First-principles data

PBEsol on HSE06 geometries predicts that N on O's site next to a vacancy of O in beta-Ga2O3 [C2/m] (charge 0, spin 1/2, on the O site with 3 Ga at a mean 1.91 Å and the O site with 4 Ga at a mean 2.01 Å, about Cs symmetry) (remark: this charge is never the stable one) has a net spin on all the Ga atoms of 0.60 electrons, a net spin on all the N atoms of 0.03 electrons and a net spin on all the O atoms of 0.37 electrons.

DD-PBE0 on HSE06 geometries gives an osmium atom occupying a gallium lattice site in InGaZnO₄ [P2/m] (Ga/Zn order: rows, defect charge: +3, spin S: 1, approx. point group: Cs) a net spin on all the Ga atoms of 0.01 electrons, a net spin on all the In atoms of 0.01 electrons, a net spin on all the O atoms of 0.75 electrons, a net spin on all the Os atoms of 1.23 electrons and a net spin on all the Zn atoms of 0.01 electrons.

DD-PBE0 on HSE06 geometries predicts that a silicon atom occupying a nitrogen lattice site in GaN (defect charge 0, electron spin 1/2, point symmetry ~C1) has a net spin on all the Ga atoms of 0.24 electrons, a net spin on all the N atoms of 0.36 electrons and a net spin on all the Si atoms of 0.40 electrons.